Computed values

Ti2VSi2 (space group P4/mbm) / PBEsol / lowest optical phonon at the zone centre (negative if imaginary) 139.8 cm⁻¹
Al4GeAs2Se (space group I-42m) / r2SCAN / highest zone-centre vibration of the computed cell 389.3 cm⁻¹
cubic Ag7Ni (space group Fm-3m, #225) / PET-OMat-S (machine-learned potential) (remark: without LO-TO splitting) / highest zone-center phonon 183 cm⁻¹
orthorhombic Cd2CsCu2KS4 (space group Cmm2, #35) / PBEsol / electron effective mass 0.37 electron masses
Hf3Ru (space group Immm) / HSE06 / formation energy -0.42 eV per atom
trigonal MgS3Se3Zn5 (space group P3m1, #156) / PBEsol / electron effective mass 0.15 electron masses
tetragonal CuGeTa (space group P4/nmm, #129) / PBEsol / formation energy -0.25 eV per atom
tetragonal Mg4PdSn (space group I422, #97) / HSE12s+SOC / density of states within about 0.2 eV of the Fermi level 0.371 states/eV per atom